We ran DFT (PBEsol) on Ga2PAs (space group Pmn21) and found that its formation energy is -0.35 eV per atom.